## Na2MgBr4 (Cmmm)
r²SCAN+rVV10 results
formation energy: -1.75 eV/atom

## Rb4Fe2S5 (No. 2)
r²SCAN+rVV10 results
formation energy: -1.14 eV/atom

## KGePo3 (No. 2)
r²SCAN+rVV10 results
formation energy: -0.33 eV/atom

## MnBr4 (No. 15)
r²SCAN+U+rVV10 results
formation energy: -0.59 eV/atom

## MgZr2Ir2 (No. 71)
r2SCAN meta-GGA results
formation energy: -0.75 eV/atom

## In2Te2S (No. 109)
r²SCAN+rVV10 results
formation energy: -0.41 eV/atom

## RbLi2AgBr4 (I-42m)
r²SCAN+rVV10 results
formation energy: -1.40 eV/atom

## MnGa2Te3S (P1)
r²SCAN+rVV10 results
formation energy: -0.54 eV/atom

## CsCrP2SeS6 (No. 5)
r²SCAN+rVV10 results
formation energy: -0.72 eV/atom

## Cm2SiAt2 (P-3m1)
r²SCAN+rVV10 results
formation energy: -1.03 eV/atom

## SrRuSi2 (No. 11)
r2SCAN meta-GGA results
formation energy: -0.62 eV/atom

## Pb3P4O13 (No. 2)
r2SCAN meta-GGA results
formation energy: -2.16 eV/atom

## ScRuGa (No. 189)
r2SCAN meta-GGA results
formation energy: -0.67 eV/atom

## Rb2ZnF6 (Fm-3m)
r2SCAN meta-GGA results
formation energy: -2.26 eV/atom

## C25H25BrO5 (P1)
r²SCAN+rVV10 results
formation energy: -0.19 eV/atom

## Ba4SrFe3O12 (No. 229)
r²SCAN+U results
formation energy: -2.21 eV/atom

## Fr3Pt2O4 (Cmcm)
r2SCAN meta-GGA results
formation energy: -1.12 eV/atom

## Mn3O4F2 (P21/c)
r²SCAN+U results
formation energy: -2.15 eV/atom

## Ba2CuGa3 (Pmm2)
r2SCAN meta-GGA results
formation energy: -0.40 eV/atom

## Rb3PrPm2Te6 (No. 12)
r²SCAN+rVV10 results
formation energy: -1.67 eV/atom

## TlZnScCl6 (P-31c)
r²SCAN+rVV10 results
formation energy: -1.84 eV/atom

## C21H16OS (No. 2)
r²SCAN+rVV10 results
formation energy: -0.02 eV/atom

## Tb2CuB8O16 (No. 14)
r2SCAN meta-GGA results
formation energy: -2.74 eV/atom

## La3Zn2Al9 (No. 71)
r2SCAN meta-GGA results
formation energy: -0.42 eV/atom